Simulation summary

Q: What does optB88-vdW//rev-vdW-DF2 give for the W(110)-mediated fragmentation of Zn(C₂H₅)* into Zn* and C₂H₅* (remark: the same calculation in rev-vdW-DF2 missed its lab check)?
A: The forward barrier Ea,fwd, referenced to the adsorbed reactant is 0.28 eV.